DFT results

| crystal | space group | system | method | remark | E_form [eV] |
|---|---|---|---|---|---|
| Ca3Rh8In | Cm | neutral vacant calcium site (next to 3 Ca, 1 In and 12 Rh), 36-atom cell, from the pure elements | PBEsol | - | 3.35 |
| Mg6GaSn | P4/mmm | neutral gallium-on-magnesium antisite (next to 4 Ga and 8 Mg), 32-atom cell, from the pure elements | SCAN+rVV10 | doubtful: it includes the strain energy of another functional's geometry | -0.20 |
| Mn2FeInN | P4/mmm | neutral iron-on-indium antisite, 30-atom cell, from the pure elements | PBEsol | doubtful: it relaxed to a cell whose proportions differ from the given one's by over 8% | 0.63 |
| YScAgIn | F-43m | neutral Y-on-In antisite, 32-atom cell, from the pure elements | PBEsol | - | 2.76 |
| In3Sn | P4/mmm | neutral boron interstitial defect, 32-atom cell, In-rich | LDA | doubtful | 2.17 |
| Hg5ZnTe6 | P3m1 | neutral vacant mercury site (site 5 of 5), 48-atom cell, from the pure elements | TM | doubtful: it includes the strain energy of another functional's geometry | 1.37 |
| ZnWF6 | R-3 | neutral vacant zinc site, 32-atom cell, from the pure elements | r2SCAN+SOC | - | -1.10 |
| Ge7SSe2Te4 | Cm | neutral vacant selenium site (6-fold site), 42-atom cell, from the pure elements | LDA | doubtful: it includes the strain energy of another functional's geometry | 2.80 |
| ZnInNO | Pca21 | neutral vacant indium site, 32-atom cell, from the pure elements | r2SCAN | - | 5.96 |
| InAl3N4 | Amm2 | neutral Al vacancy (site 1 of 2), 32-atom cell, from the pure elements | LDA | doubtful: it includes the strain energy of another functional's geometry | 9.70 |
| HfPd9Sn2 | P4/mmm | neutral vacant palladium site (site 3 of 4), 24-atom cell, from the pure elements | HSE06 | doubtful: it includes the strain energy of another functional's geometry | 1.68 |
| Sn7Si5 | Pm | neutral vacant silicon site (site 4 of 5), 24-atom cell, Si-rich | r2SCAN | doubtful | 1.76 |
| AlPO4 | Cmcm | neutral vacant phosphorus site, 48-atom cell, from the pure elements | HSE06 | doubtful: it includes the strain energy of another functional's geometry | 15.49 |
| WNi2 | P6/mmm | neutral tungsten-on-nickel antisite, 36-atom cell, Ni-rich | HSE06 | doubtful: it includes the strain energy of another functional's geometry | 1.24 |
| Co4PdSe8 | I-4m2 | neutral vacant cobalt site, 26-atom cell, from the pure elements | MACE-MPA-0 (machine-learned potential) | - | 2.05 |
| Ti2TaB6 | P-31m | neutral vacant boron site, 27-atom cell, from the pure elements | r2SCAN+SOC | - | 1.80 |